Ni substitution for Si at the (101) TB in MnP-type NiSi, one antisite atom per 1.01 nm², at an Si site 3.2 Å from the boundary plane by r²SCAN (remark: not checked against measurements) → E_seg vs. substitutional solute in bulk NiSi (E_seg < 0: segregation favored) -0.15 eV